First-principles data

r2SCAN+rVV10 predicts that a (110) slab of Th<sub>3</sub>Tl<sub>5</sub> [Cmcm, #63] has a work function of 3.83 eV. r2SCAN gives a (0001) slab of Ru<sub>3</sub>BeO [P3m1, #156] a surface energy of 1.56 J/m². r2SCAN predicts that a (0001) slab of CsCrGeSeS<sub>3</sub> [R-3, #148] has a surface energy of 0.05 J/m². HSE06 predicts that K4Cu2Te2S [P-1] has a calculated band gap of 1.86 eV. r2SCAN+rVV10 predicts that a (101) slab of Ba<sub>2</sub>InSb<sub>2</sub>F [P2<sub>1</sub>2<sub>1</sub>2<sub>1</sub>, #19] has a surface energy of 0.67 J/m². r2SCAN+rVV10 gives Na6Li6MgO7 [R-3] a net moment of 0.00 μB per atom. r2SCAN+rVV10 gives MoIn26P27 [F-43m] a volume of 25.3 Å³ per atom. r2SCAN+rVV10, with faces that a learned potential relaxed and DFT didn't gives K<sub>2</sub>Pt<sub>2</sub>Zn<sub>3</sub>C<sub>6</sub> [P-3m1, #164] a formation energy of a 5 nm particle, from slabs that a learned potential relaxed and DFT didn't of -0.015 eV per atom. r2SCAN predicts that a (102) slab of CaEu<sub>2</sub>Zn [P4/mmm, #123] has a work function of 3.00 eV. HSE06 predicts that MgNiO2 [P4/m] has an energy of formation of -2.15 eV per atom. r2SCAN+rVV10 gives a (22-1) slab of ordered Zr<sub>0.5</sub>Ti<sub>0.5</sub>O<sub>2</sub> [P2/c, #13] a surface energy of 1.05 J/m². r2SCAN+U predicts that CsRbV<sub>2</sub>F<sub>6</sub> [P6<sub>3</sub>/mmc, #194] has a volume of 16.8 Å³ per atom.